Simulation summary

Task: estimate the r²SCAN result for the orthorhombic Ni$_2$W(110) surface [Immm] (no spin).
Answer: surface formation energy 2.63 J m-2

Q: What does r²SCAN give for the (11-3) surface of Sr2CaWO6 [P21/c]?
A: The surface formation energy is 1.16 J m-2.

Task: estimate the r²SCAN result for the rhombohedral AgAl$_2$Pr(11$\bar{2}$3) surface [R$\bar{3}$m].
Answer: surface formation energy 1.25 J m-2

Task: estimate the GGA-PBEsol result for the (110) surface of CrSi [P213] (no spin).
Answer: surface formation energy 2.70 J m-2

Q: What does r²SCAN give for the tetragonal Ba$_2$Ga$_7$Pd(103) surface [P4mm]?
A: The surface formation energy is 0.80 J m-2.

Task: estimate the r²SCAN+rVV10 result for the (111) surface of La2Y2O [P4/mmm].
Answer: surface formation energy 1.15 J m-2

Q: What does r²SCAN give for the L12 Ga$_3$Lu(221) surface?
A: The surface formation energy is 1.10 J m-2.

Task: estimate the r²SCAN+rVV10 result for the orthorhombic In$_2$PbSe$_2$Te$_2$(011) surface [Cccm].
Answer: surface formation energy 0.27 J m-2

Task: estimate the r²SCAN+rVV10 result for the (211) surface of Zr3In [P4/mmm].
Answer: surface formation energy 1.87 J m-2

Task: estimate the r²SCAN result for the orthorhombic RhY$_3$(031) surface [Pnma].
Answer: surface formation energy 1.04 J m-2

Q: What does r²SCAN give for the cubic Cu$_7$Zn$_9$(110) surface [Pm$\bar{3}$m]?
A: The surface formation energy is 1.27 J m-2.

Q: What does r²SCAN give for the monoclinic Cd$_2$HgTe$_3$(33$\bar{1}$) surface [Cc]?
A: The surface formation energy is 0.23 J m-2.

Q: What does r²SCAN+rVV10 give for the wurtzite-derived N$_3$PZn$_2$(010) surface?
A: The surface formation energy is 1.83 J m-2.

Task: estimate the r²SCAN result for the cubic AlFeNb$_6$(100) surface [Pm$\bar{3}$].
Answer: surface formation energy 2.48 J m-2

Q: What does r²SCAN+rVV10 give for the orthorhombic BiPS$_4$(010) surface [Ibca]?
A: The surface formation energy is 0.32 J m-2.

Q: What does r²SCAN+rVV10 give for the (21-34) surface of Pb2PoTe [R-3m]?
A: The surface formation energy is 0.39 J m-2.

Q: What does GGA-PBEsol give for the (10-12) surface of LuCo3Be2 [P6/mmm]?
A: The surface formation energy is 2.64 J m-2.

Q: What does r²SCAN+rVV10 give for the rhombohedral Nb$_2$O$_8$Sr$_3$(01$\bar{1}$5) surface [R$\bar{3}$]?
A: The surface formation energy is 0.79 J m-2.

Task: estimate the r²SCAN result for the tetragonal AlCuS$_4$Zn$_2$(102) surface [I$\bar{4}$2m].
Answer: surface formation energy 0.64 J m-2

Q: What does r²SCAN give for the tetragonal BiGaSn$_2$(001) surface [I$\bar{4}$2d]?
A: The surface formation energy is 0.51 J m-2.

Q: What does r²SCAN+rVV10 give for the monoclinic Ho$_4$MgS$_7$(010) surface [Cm]?
A: The surface formation energy is 1.26 J m-2.

Q: What does r²SCAN give for the (111) surface of KAlO2 [Fd-3m] (remark: perhaps lowered by a distortion)?
A: The surface formation energy is 1.03 J m-2.

Task: estimate the r²SCAN result for the (10-1) surface of HfMoSb4 [Cm].
Answer: surface formation energy 0.75 J m-2

Q: What does GGA-PBEsol give for the tetragonal SiTi$_3$(121) surface [P4$_2$/n]?
A: The surface formation energy is 2.35 J m-2.

Task: estimate the r²SCAN result for the rhombohedral Co$_2$FeSc(10$\bar{1}$1) surface [R$\bar{3}$m].
Answer: surface formation energy 2.20 J m-2

Task: estimate the r²SCAN result for the hexagonal B$_6$Hf$_2$Ta(10$\bar{1}$1) surface [P6/mmm].
Answer: surface formation energy 3.07 J m-2

Q: What does r²SCAN+rVV10 give for the rhombohedral As$_{12}$Sn$_3$Sr$_{14}$(3$\bar{2}$$\bar{1}$2) surface [R3] (remark: may be polar)?
A: The surface formation energy is 0.82 J m-2.

Q: What does r²SCAN give for the chalcopyrite AgAlS$_2$(102) surface [I$\bar{4}$2d]?
A: The surface formation energy is 0.62 J m-2.

Q: What does r²SCAN give for the hexagonal MgMoN$_2$(0001) surface [P6$_3$/mmc]?
A: The surface formation energy is 2.73 J m-2.

Q: What does r²SCAN give for the triclinic Ge$_8$Ni$_7$Pt(10$\bar{1}$) surface [P$\bar{1}$] (no spin)?
A: The surface formation energy is 1.41 J m-2.

Task: estimate the r²SCAN result for the rhombohedral CsO$_6$Te$_2$(0001) surface [R$\bar{3}$m].
Answer: surface formation energy 0.69 J m-2

Task: estimate the r²SCAN result for the cubic ordered GaAs$_{0.75}$P$_{0.25}$(331) surface [P$\bar{4}$3m] (remark: may be polar).
Answer: surface formation energy 0.96 J m-2